{"formula": "MIM capacitor stack with an amorphous HfO₂ dielectric and Pt(111) electrodes", "case": "at interface 2", "xc": "r2SCAN", "remark": "one small model of the interface; the same calculation in HSE06 failed its lab check", "ΦBn = EC(oxide) − EF(metal) [eV]": 2.88}
{"formula": "elemental silicon-I", "case": "boron–chromium complex (B_Si–Crᵢ), charge 0, spin 5/2, about C3v symmetry, nucleus: Si with 4 Si at 2.34 to 2.46 Å and 1 Cr at 2.48 Å, 2.48 Å from the atom with the most spin, mean of 3 alike", "xc": "PBEsol on HSE06 geometries", "N↑ − N↓ in the atom's Voronoi cell [electrons]": 0.146}
{"formula": "amorphous TiO₂ with 4.1 OH/nm²", "case": "reaction O-H* + Hf(OiPr)4 → O-Hf(OiPr)3* + iPrOH (Hf(OiPr)4 = tetraisopropoxohafnium), 1.46 nm² periodic slab, gas held at 10 Pa", "xc": "transition-state theory on optB88-vdW//r²SCAN+rVV10", "remark": "r2SCAN+rVV10 missed its lab check on sticking probabilities; includes a surface proton's move; no saddle was found; one patch of a glass that a learned potential made; the path is probably at a poor site", "log10(r_net / s⁻¹) per site at 150 °C, competing reactions neglected": 1.1, "log10(r_net / s⁻¹) per site at 250 °C, competing reactions neglected": 3.9, "log10(r_net / s⁻¹) per site at 350 °C, competing reactions neglected": 4.0, "log10(r_net / s⁻¹) per site at 450 °C, competing reactions neglected": 4.0}
{"formula": "gas-phase dissociative electron attachment e⁻ + Si(vinyl)Cl3 → SiCl3⁻ + C2H3", "xc": "r²SCAN-D4//ωB97X-D3(BJ)", "remark": "not checked against measurements", "thermochemical threshold at 0 K [eV]": 1.25}